Simulation summary

With vdW-DF-C09, we obtain for HgHfN2 (P3m1) a mean electron effective mass of 0.12 m_e.
Calculations on Cd2NiC10N4O8H14Cl4 (P-1) with r²SCAN+rVV10 (remark: doubtful) yield a mean electron effective mass of 5.25 m_e.
Calculations on PbCd3S4 (Pm) with DFT (r2SCAN) yield a mean electron effective mass of 0.31 m_e.
Calculations on R-Nb2O5 (biaxial ε_∥ = +1.5%, (100) plane) with hybrid DFT (HSE06) yield a mean electron effective mass of 0.74 m_e. In experiments on unstrained Nb2O5 (phase not stated), the electron mass is 3 m_e (density-of-states).